Within r2SCAN meta-GGA, tetragonal Ni2 V1 Zn1 (space group P4/mmm, tetragonal) is found to have a lowest ω_opt(Γ) (< 0 if imaginary) of 151.7 cm^-1.

Within r2SCAN meta-GGA, chalcopyrite AgAlSe2 (+1% uniaxial strain along [100]) is found to have a lowest ω_opt(Γ) (< 0 if imaginary) of 27.06 cm^-1, a direction-averaged optical dielectric constant of 6.097 and a mean long-wavelength refractive index of 2.469. Experiment gives unstrained AgAlSe2 (chalcopyrite, I-42d) a refractive index of 2.47.

Within HSE06 hybrid DFT, rhombohedral Cd1 Pb3 S2 Se2 (space group R3m, rhombohedral) (-4.5% uniaxial strain along [11-20], other dimensions held) is found to have a lowest ω_opt(Γ) (< 0 if imaginary) of 34.09 cm^-1.

Hg2Zn3Se4Te (space group R3m) was studied in r2SCAN meta-GGA, where its lowest ω_opt(Γ) (< 0 if imaginary) equals 12.00 cm^-1.

Within SevenNet-l3i5 (machine-learned potential), tetragonal Ni1 Pd1 Sn1 (space group P4/nmm, tetragonal) is found to have a lowest ω_opt(Γ) (< 0 if imaginary) of 59.63 cm^-1.

Within SevenNet-l3i5 (machine-learned potential), rhombohedral Br6 Cd1 Pb1 (space group R-3, rhombohedral) is found to have a lowest ω_opt(Γ) (< 0 if imaginary) of 23.19 cm^-1.

Within PET-OMAD-S (machine-learned potential), TiMoN2 (space group P-6) is found to have a lowest ω_opt(Γ) (< 0 if imaginary) of 194.4 cm^-1.

tetragonal Al1 Mg1 Pt2 (space group I4/mmm, tetragonal) was studied in DFT (PBEsol), where its lowest ω_opt(Γ) (< 0 if imaginary) equals 73.19 cm^-1.

cubic C1 Ga1 Gd3 (space group Pm-3m, cubic) was studied in PET-OMat-S (machine-learned potential), where its lowest ω_opt(Γ) (< 0 if imaginary) equals 61.65 cm^-1.

WZ GaAs was studied in HISS, where its lowest ω_opt(Γ) (< 0 if imaginary) equals 66.24 cm^-1.

hexagonal Sc3 Si1 (space group P63/mmc, hexagonal) was studied in r2SCAN meta-GGA, where its lowest ω_opt(Γ) (< 0 if imaginary) equals 78.39 cm^-1.

Within DFT (PBEsol), BaAlGaSe4 (space group Ama2) (+1.5% uniaxial strain along [001]) is found to have a lowest ω_opt(Γ) (< 0 if imaginary) of 33.77 cm^-1, a direction-averaged optical dielectric constant of 5.871 and a mean long-wavelength refractive index of 2.423.